tetragonal ZnAg₂GeS₄ (I4̄), -0.75% biaxial strain parallel to (001); PET-OMat-S (machine-learned potential); strain-induced change in total energy: 0.498 meV per atom; mean in-plane normal stress in the tension-positive convention: -0.466 GPa
scheelite-type NaO₄I; PBEsol; computed band-gap energy: 1.82 eV
rhombohedral InNaSe₂ (R3̄m), +1.2% axial strain in the [11̄00] direction; revPBE+D3(BJ) (remark: without LO-TO splitting); ω_max(Γ): 216 cm-1
In2GaAlO6 (R3), +2.25% uniaxial strain along [0001], other dimensions held; PBE; direction-averaged hole mass mh (harmonic mean): 1.706 m₀; strain-induced change in total energy: 4.453 meV per atom; uniaxial stress (+ tensile, − compressive): 6.011 GPa